Computed values

| Compound | Space group | System | Functional | Remark | Result |
|---|---|---|---|---|---|
| Al2MgO4 spinel | #227 | Cr interstitial defect, growth conditions chosen to minimise the dopant's formation energy, Cr chemical potential 0 eV referenced to the element | r²SCAN with HSE06 band edges | a lower state may be missing; an unsure finite-size correction; not checked against measurements | formation energy with Fermi level at valence band top (charge +4) -7.43 eV; formation energy with Fermi level at valence band top (charge +3) -6.95 eV; formation energy with Fermi level in mid gap 3.82 eV |
| gaseous SnMeF3 | - | name: trifluoro(methyl)tin | ωB97X-D3(BJ) | - | Hirshfeld charge on the Sn atom 0.83 e; Hirshfeld charge on the methyl ligand 0.03 e; Hirshfeld charge on each F atom -0.28 e |